Calculated properties

the gas-phase dissociation ZrH2F2 → ZrH2F + F / CCSD(T)//ωB97X-D3(BJ) (remark: not checked against measurements) / bond dissociation energy at 0 K: 6.97 eV
gas-phase Mo(C6H6)(CO) fragmentation yielding Mo(CO) and C6H6 / r²SCAN-D4//ωB97X-D3(BJ) (remark: not checked against measurements) / bond dissociation energy at 0 K: 2.47 eV
gas-phase dissociation Se(vinyl)Cl → SeCl + C2H3 / PBE0-D3(BJ)//ωB97X-D3(BJ) (remark: not checked against measurements) / bond dissociation energy at 0 K: 3.02 eV
gas-phase dissociation InMeF → InMe + F / PBE0-D3(BJ)//ωB97X-D3(BJ) (remark: not checked against measurements) / bond dissociation energy at 0 K: 3.62 eV
gas-phase dissociation MoO2(Me-amd) → MoO(Me-amd) + O, Me-amd: N,N'-dimethylacetamidinato / ωB97M-V//ωB97X-D3(BJ) (remark: not checked against measurements) / bond dissociation energy at 0 K: 6.74 eV
gas-phase SbCl3(PH3) fragmentation yielding SbCl3 and PH3 / B2GP-PLYP-D3(BJ)//ωB97X-D3(BJ) (remark: not checked against measurements) / bond dissociation energy at 0 K: 0.20 eV
gas-phase CuCl(C2H4) fragmentation yielding CuCl and C2H4 / r²SCAN-D4//ωB97X-D3(BJ) (remark: not checked against measurements) / bond dissociation energy at 0 K: 2.04 eV
dissociation of C2F5Br into CF2BrCF2 and F in the gas phase, parent molecule: bromopentafluoroethane / ωB97M-V//ωB97X-D3(BJ) (remark: not checked against measurements) / bond dissociation energy at 0 K: 5.29 eV
gas-phase dissociation Si(iPr)F2 → SiF2 + iPr / PBE0-D3(BJ)//ωB97X-D3(BJ) (remark: not checked against measurements) / bond dissociation energy at 0 K: 1.58 eV
gas-phase dissociation Ir(CO)(CNMe) → Ir(CNMe) + CO, CNMe: methyl isocyanide / PBE0-D3(BJ)//ωB97X-D3(BJ) (remark: not checked against measurements) / bond dissociation energy at 0 K: 2.45 eV
the gas-phase dissociation ZrCl2(NMe2) → ZrCl2 + NMe2 / PBE0-D3(BJ)//ωB97X-D3(BJ) (remark: not checked against measurements) / bond dissociation energy at 0 K: 4.02 eV
gas-phase SnCl(OH)2 fragmentation yielding SnCl(OH) and OH / ωB97M-V//ωB97X-D3(BJ) (remark: not checked against measurements) / bond dissociation energy at 0 K: 1.75 eV
gas-phase dissociation SiMe(NH2)3 → Si(NH2)3 + CH3 / B2GP-PLYP-D3(BJ)//ωB97X-D3(BJ) (remark: not checked against measurements) / bond dissociation energy at 0 K: 3.93 eV
gas-phase dissociation BCl3(NMe3) → BCl2(NMe3) + Cl / ωB97M-V//ωB97X-D3(BJ) (remark: not checked against measurements) / bond dissociation energy at 0 K: 5.07 eV
the gas-phase dissociation Co(OH) → Co + OH / B2GP-PLYP-D3(BJ)//ωB97X-D3(BJ) (remark: not checked against measurements) / bond dissociation energy at 0 K: 3.15 eV
gas-phase dissociation TiCl4(NMe3) → TiCl4 + NMe3 / r²SCAN-D4//ωB97X-D3(BJ) (remark: not checked against measurements) / bond dissociation energy at 0 K: 0.66 eV
dissociation of IrO2I2 into IrOI2 and O in the gas phase / B2GP-PLYP-D3(BJ)//ωB97X-D3(BJ) (remark: not checked against measurements; spin-contaminated) / bond dissociation energy at 0 K: 3.39 eV
gas-phase dissociation SiF3(OiPr) → SiF2(OiPr) + F / r²SCAN-D4//ωB97X-D3(BJ) (remark: not checked against measurements) / bond dissociation energy at 0 K: 6.87 eV
gas-phase dissociation BCl2(OiPr) → BCl2 + OiPr / CCSD(T)//ωB97X-D3(BJ) (remark: not checked against measurements) / bond dissociation energy at 0 K: 5.96 eV
the gas-phase dissociation SbCl3(OH2) → SbCl2(OH2) + Cl / PBE0-D3(BJ)//ωB97X-D3(BJ) (remark: not checked against measurements) / bond dissociation energy at 0 K: 3.43 eV
the gas-phase dissociation Si(NEt2)2 → Si(NEt2) + NEt2 / r²SCAN-D4//ωB97X-D3(BJ) (remark: not checked against measurements) / bond dissociation energy at 0 K: 3.18 eV
dissociation of CFCl into CCl and F in the gas phase / r²SCAN-D4//ωB97X-D3(BJ) (remark: not checked against measurements) / bond dissociation energy at 0 K: 4.93 eV
gas-phase dissociation SnMe3(CF3) → SnMe3 + CF3 / ωB97M-V//ωB97X-D3(BJ) (remark: not checked against measurements) / bond dissociation energy at 0 K: 3.13 eV
dissociation of HfCl3(OAc) into HfCl2(OAc) and Cl in the gas phase / B2GP-PLYP-D3(BJ)//ωB97X-D3(BJ) (remark: not checked against measurements) / bond dissociation energy at 0 K: 5.26 eV